DFT results

## CaBi2Se4 [R-3m], at 300 K
r²SCAN+rVV10 results
cubic-to-harmonic force ratio in percent at classical thermal displacements: 21
percentage contribution of four-phonon processes to the scattering of heat-carrying phonons: 8
coherence contribution to lattice thermal conductivity in percent: 6

## MnO8Sn2Sr2 [C2/m, monoclinic], absolute temperature 300 K
r²SCAN+U results
cubic-to-harmonic force ratio in percent at classical thermal displacements: 15
percentage contribution of four-phonon processes to the scattering of heat-carrying phonons: 4
coherence contribution to lattice thermal conductivity in percent: 2

## CdZnSeS [P3m1], at 300 K
DFT-r2SCAN results
cubic-to-harmonic force ratio in percent at classical thermal displacements: 23
percentage contribution of four-phonon processes to the scattering of heat-carrying phonons: 23
coherence contribution to lattice thermal conductivity in percent: 1

## lithium beryllium silicate (Li2BeSiO4) [Pc, monoclinic], absolute temperature 600 K
DFT-r2SCAN results
cubic-to-harmonic force ratio in percent at classical thermal displacements: 22
percentage contribution of four-phonon processes to the scattering of heat-carrying phonons: 8
coherence contribution to lattice thermal conductivity in percent: 8

## Mg2O6RuZn [R3, rhombohedral], absolute temperature 600 K
DFT-r2SCAN results
cubic-to-harmonic force ratio in percent at classical thermal displacements: 25
percentage contribution of four-phonon processes to the scattering of heat-carrying phonons: 28
coherence contribution to lattice thermal conductivity in percent: 36

## F6NiPt [P-31c, trigonal], absolute temperature 600 K
r²SCAN+U results
cubic-to-harmonic force ratio in percent at classical thermal displacements: 23
percentage contribution of four-phonon processes to the scattering of heat-carrying phonons: 14
coherence contribution to lattice thermal conductivity in percent: 13

## Mg2N4SiTi [Pmn21, orthorhombic], absolute temperature 300 K
DFT-r2SCAN results
cubic-to-harmonic force ratio in percent at classical thermal displacements: 14
percentage contribution of four-phonon processes to the scattering of heat-carrying phonons: 2
coherence contribution to lattice thermal conductivity in percent: 1

## La3YO6 [Ia-3], at 600 K
DFT-r2SCAN results
cubic-to-harmonic force ratio in percent at classical thermal displacements: 21
percentage contribution of four-phonon processes to the scattering of heat-carrying phonons: 5
coherence contribution to lattice thermal conductivity in percent: 21